formula  symmetry  case  functional  remark  surface energy [J/m2]
YPt2Al  P63/mmc  (11-20) surface, 10.8 Å film  vdW-DF-cx  doubtful: it includes the strain energy of another functional's geometry  1.84
ZrTaW2C4  P21/m  (010) surface, 4.7 Å film  DFT (r2SCAN)  -  3.15
BaSr4Ca8  C2/m  (110) surface, 15.5 Å film  hybrid DFT (HSE06)  doubtful: it includes the strain energy of another functional's geometry  0.47
RuPtZnAl  F-43m  (1 1 0) slab, 4.2 Å thick layer  r²SCAN+SOC  -  2.10
Co3PdNi  R3m  (11-20) slab, 6.4 Å thick layer  hybrid DFT (HSE06)  doubtful: it includes the strain energy of another functional's geometry  1.41
Au3Sn2Ge2  C2/m  (0 0 1) slab, 18.7 Å thick layer  hybrid DFT (HSE06)  doubtful: it includes the strain energy of another functional's geometry  0.81
CoCuSn2  P-3m1  (10-10) slab, 13.8 Å thick layer  DFT (r2SCAN)  -  1.16
ZrNi3Zn2  P-3m1  (10-10) slab, 7.2 Å thick layer  r²SCAN+rVV10  -  2.07
PdTl2Cl6  Fm-3m  (1 1 0) slab, 13.7 Å thick layer  MACE-MPA-0 (machine-learned potential)  -  0.07
Nb6WMo5  Immm  (0 0 1) slab, 13.6 Å thick layer  PET-MAD-S 1.6 (machine-learned potential)  -  2.58
Mo4AlS8  I-4m2  (0 0 1) slab, 14.5 Å thick layer  DFT (PBEsol)  -  0.52
Ge3Si6C  R3m  (11-20) slab, 7.5 Å thick layer  optPBE-vdW  doubtful: it includes the strain energy of another functional's geometry  0.95